First-principles data

freestanding HfO2 membrane with (010) faces and 2 cation layers, derived from the polar oIII polymorph (Pca2_1), c-axis polarization, 2 H2O added to each side of the slab, in-plane cell area 26 Å²
functional: one-shot HSE06 on r2SCAN+rVV10 orbitals and geometries
remark: the same calculation in r2SCAN+rVV10 missed its lab check
γ_surf (mean of both faces, relative to the crystal and free H2O at 0 K): -0.02 J m⁻²
total-energy change on adsorption per H2O added to the pristine slab (negative if stabilizing): -1.496 eV

a free-standing (100) film of 6 cation layers cut from antipolar orthorhombic (Pbca) ZrO2, indexed on a 10.1 × 5.3 × 5.1 Å cell, with 1 × (O replaced by NH) on each face per 27 Å² cell
functional: LDA on r2SCAN+rVV10 geometries
remark: not checked against measurements
γ_surf (mean of both faces, relative to the crystal and free NH3 and H2O at 0 K): 2.83 J m⁻²
E − E_ref (ref.: bulk monoclinic P21/c with isolated NH3 and H2O at 0 K): 813.7 meV per cation
relative energy of the parent bulk polymorph, referenced to bulk monoclinic P21/c: 26.4 meV per cation
ΔE per O → NH substitution vs. the bare slab (NH3 in, H2O out, negative if favorable): 1.468 eV